AgAlO2 in Pna21
functional: r2SCAN+rVV10
calculated largest spacing between adjacent energy levels near the Fermi level: 1.183 eV
calculated highest occupied to lowest unoccupied eigenvalue gap: 1.183 eV
measured: band gap = 2.95 eV (orthorhombic β)

fergusonite YNbO4 in C2/c, Sb substitutional on Y (Sb_Y), 1 in 4
functional: DFT-r2SCAN
calculated largest spacing between adjacent energy levels near the Fermi level: 2.676 eV
calculated highest occupied to lowest unoccupied eigenvalue gap: 2.676 eV
measured: undoped YNbO4 (C2/c): band gap = 4.1 eV